Task: estimate the r²SCAN result for Ba2 La1 Pd9 [R-3m, no. 166].
Answer: volume 20 Å³ per atom

Task: estimate the r²SCAN result for TiGa [Pnma].
Answer: calculated band gap 0.0 eV

Q: What does r²SCANh give for Ba1 Ga1 N1 [C2/m, no. 12]?
A: The largest atomic moment is 0.22 μB and the magnetisation is 0.00 T.

Q: What does r²SCAN give for As1 Th1 [Fm-3m, no. 225]?
A: The density is 9.38 g/cm³, the energy above competing phases is -233 meV/atom, the cohesive energy is 6.01 eV/atom and the states at Fermi level is 0.65 per eV per atom.

Task: estimate the the study of adsorption in HSE06+D4 (starting from r²SCAN's structures) result for the (010) surface of N3 Sc1 Ti2 [Immm, no. 71].
Answer: adsorption energy of Cl by HSE06+D4 -2.08 eV

Task: estimate the r²SCAN+rVV10 result for Cu16 Fe1 Mg8 Sn7 Te32 [I-42m, no. 121].
Answer: formation energy -0.3 eV per atom

Task: estimate the r²SCAN+rVV10 result for the (010) surface of Ba1 O3 Ti1 [Amm2, no. 38].
Answer: semilocal ionisation energy 6.29 eV and semilocal electron affinity 3.72 eV
As measured, Ba1 O3 Ti1 (phase not stated) has an electron affinity of 3.82 eV (conduction band minimum relative to vacuum).

Q: What does DD-r²SCANH with spin-orbit coupling give for Ga2 Mg1 Te4 [I-4, no. 82]?
A: The excess of the least direct gap over the band gap by DD-r2SCANH is 0.18 eV.

Task: estimate the r²SCAN result for Ni1 Pr1 Si2 [Cmcm, no. 63].
Answer: volume 17 Å³ per atom

Task: estimate the r²SCAN+rVV10 result for CuC2N3H2 [P-1].
Answer: density 2.73 g/cm³, energy above competing phases 212 meV/atom and cohesive energy 4.76 eV/atom

Q: What does r²SCAN+rVV10 give for Ge1 O1 Sc1 [P4/nmm, no. 129]?
A: The net magnetic moment is 0.0 μB per atom.

Q: What does r²SCAN give for KC3O4N3 [P21/m]?
A: The volume is 15 Å³ per atom.

Task: estimate the a search for surface states (r²SCAN) result for As1 Ge2 P3 Zn2 [C2, no. 5] (remark: may differ on a face or cut of like energy).
Answer: calculated reach of empty surface states into the gap 0.70 eV, calculated reach of filled surface states into the gap 0.00 eV and calculated part of the gap that surface states fill 0.70 eV

Q: What does r²SCAN give for B2 CsAu?
A: The net magnetic moment is 0.0 μB per atom.

Task: estimate the r²SCAN result for DyPt8P2 [C2/m].
Answer: density 16.64 g/cm³, energy above competing phases -7 meV/atom and states at Fermi level 0.40 per eV per atom

Q: What does r²SCAN give for the (210) surface of B2 Ce1 Ru1 [Pnma, no. 62]?
A: The surface energy is 1.9 J/m².